DFT results

r²SCAN ΔSCF on r²SCAN+rVV10 geometries gives a C atom (in C14H18Ru; bonded to 3 C and Ru) of reacted Ru(EtCp)2 (rearranged) on adsorbate-free Ru(0001) (adsorbed at an areal density of 0.99/nm²) (remark: not checked against measurements; other products may be lower) an initial-state part of the C 1s shift (relative to C bonded to 3 C and Ru in gaseous Ru(EtCp)2, after adding the adsorbate-free surface's work function) of 1.76 eV.